{"compound": "TaNbSe", "space_group": "P4/nmm", "method": "optB86b-vdW", "volume [A^3/atom]": 18.7}
{"compound": "AlSbOF6", "space_group": "C2/m", "method": "r2SCAN", "ρ [g/cm³]": 3.95, "energy relative to the most stable decomposition products [meV atom⁻¹]": 34, "cohesion energy [eV per atom]": 4.45}
{"compound": "KMn5O10", "space_group": "Pnnm", "method": "a learned potential, on a structure that the potential relaxed and DFT didn't", "MLIP-relaxed volume (no DFT relaxation) [A^3/atom]": 11.64, "MLIP formation energy (MLIP-relaxed structure, no DFT relaxation) [eV per atom]": -1.872, "machine-learned force field energy above the hull of competing phases (MLFF-optimised geometry, not optimised by DFT) [meV atom⁻¹]": 73}
{"compound": "LiEu2In", "space_group": "Fm-3m", "method": "r2SCAN", "bulk modulus [GPa]": 27}
{"compound": "ErIr4B4", "space_group": "P2/c", "method": "PBE", "E_form [eV per atom]": -0.54}
{"compound": "MnGaIr2O5F3", "space_group": "Pmn2_1", "method": "r2SCAN", "remark": "the magnetic order is undecided", "total magnetic moment per atom [μ_B/atom]": 0.00}
{"compound": "AgZn2GaTe4", "space_group": "Pmn2_1", "method": "r2SCAN", "volume [A^3/atom]": 29.6}
{"compound": "ferroelectric orthorhombic hafnia", "method": "an optimally tuned hybrid (PBE-based)", "tuned SR EXX fraction [%]": 26.1, "quadratic spread of the Wannier function used to tune the functional [Å²]": 1.06}
{"compound": "KCaSb", "space_group": "P4/nmm", "method": "r²SCANh", "volume [A^3/atom]": 39.1}
{"compound": "Cu4O5", "space_group": "C2/m", "method": "r2SCAN", "total magnetic moment per atom [μ_B/atom]": 0.00}
{"compound": "AgSbF8", "space_group": "C2/m", "method": "r2SCAN", "total magnetic moment per atom [μ_B/atom]": 0.00}
{"compound": "Sn2ClF7", "space_group": "P4mm", "method": "r²SCAN+rVV10", "frequency of the lowest-lying optic mode at the zone centre [1/cm]": 50, "maximum phonon frequency ω_max at Γ (with NAC) [1/cm]": 734}
{"compound": "Cs2CuPdCl5", "space_group": "P4/mmm", "method": "r²SCAN+rVV10", "volume [A^3/atom]": 26.4}
{"compound": "Er11Au3", "space_group": "P2_1/m", "method": "r2SCAN", "volume [A^3/atom]": 27.2}
{"compound": "NaFe2O3", "space_group": "P2", "method": "r²SCAN+U", "max. atomic moment [μ_B]": 3.86, "net magnetization [T]": 0.00, "energy of the lowest non-ferromagnetic order relative to the ferromagnetic state [meV per magnetic atom]": -39}
{"compound": "BaOs2P2", "space_group": "I4/mmm", "method": "PBE", "ρ [g/cm³]": 9.47, "energy relative to the most stable decomposition products [meV atom⁻¹]": -107, "cohesion energy [eV per atom]": 5.82, "density of states at the Fermi energy [per eV per atom]": 0.39}
{"compound": "Cs3Rb4PdP2", "space_group": "Cmcm", "method": "r2SCAN", "volume [A^3/atom]": 66.0}
{"compound": "Ni2(BO3)(CO3)", "space_group": "P2/c", "method": "r2SCAN", "E_form [eV per atom]": -1.58}
{"compound": "Cs2KSb", "space_group": "F-43m", "method": "r2SCAN", "ρ [g/cm³]": 3.95, "energy relative to the most stable decomposition products [meV atom⁻¹]": 19, "cohesion energy [eV per atom]": 1.73}
{"compound": "Ta2NiC2", "space_group": "Immm", "method": "r2SCAN", "shear modulus [GPa]": 129.3, "Young's modulus of elasticity [GPa]": 340}
{"compound": "Tl2PbO2", "space_group": "P-3m1", "method": "PBEsol", "ρ [g/cm³]": 10.53, "density of states at the Fermi energy [per eV per atom]": 0.05}
{"compound": "CrF3", "space_group": "P63/mmc", "method": "PBE", "max. atomic moment [μ_B]": 2.31, "net magnetization [T]": 0.00, "energy of the lowest non-ferromagnetic order relative to the ferromagnetic state [meV per magnetic atom]": -83, "expt.": "CrF3 (R-3c): ordered moment 3 μB (for Cr, 4.2 K)"}
{"compound": "PbYO2Br", "space_group": "I4mm", "method": "r²SCAN+rVV10", "total magnetic moment per atom [μ_B/atom]": 0.00}
{"compound": "MgAg2In", "space_group": "Fm-3m", "method": "r2SCAN", "ρ [g/cm³]": 7.87, "energy relative to the most stable decomposition products [meV atom⁻¹]": -9, "cohesion energy [eV per atom]": 2.62, "density of states at the Fermi energy [per eV per atom]": 0.20}
{"compound": "cerium dodecaboride (CeB12)", "space_group": "Fm-3m", "method": "the free ion's multiplets", "free-ion μ_eff of the f ion at 300 K [μ_B]": 2.6}
{"compound": "WRh", "space_group": "Pmma", "method": "r2SCAN", "computed E_g [eV]": 0.00, "expt.": "WRh (phase not stated): band gap 0 eV (a metal, no gap)"}
{"compound": "Y4N3", "space_group": "Pm-3m", "method": "r2SCAN", "ρ [g/cm³]": 5.62, "cohesion energy [eV per atom]": 5.99, "density of states at the Fermi energy [per eV per atom]": 0.36}
{"compound": "cubic calcium hexafluorozirconate", "space_group": "Fm-3m", "method": "PBE", "volume [A^3/atom]": 19.9}
{"compound": "chalcopyrite BeSiAs2", "space_group": "I-42d", "system": "gap: HSE06, wavelength: 589, thickness: 500", "method": "r²SCAN+rVV10 with independent particles and HSE06's gap, where absorption reaches 1 per μm", "photon energy at α = 1 × 10⁴ cm⁻¹ [eV]": 2.90}
{"compound": "RbCrO2", "space_group": "R-3m", "method": "r²SCAN+U", "ρ [g/cm³]": 5.40, "energy relative to the most stable decomposition products [meV atom⁻¹]": 21}
{"compound": "Zr3BiN", "space_group": "Cmcm", "method": "r2SCAN", "bulk modulus [GPa]": 132}
{"compound": "Na2Ni(SeO4)2·2H2O", "space_group": "P-1", "method": "r²SCAN+U", "total magnetic moment per atom [μ_B/atom]": 0.00}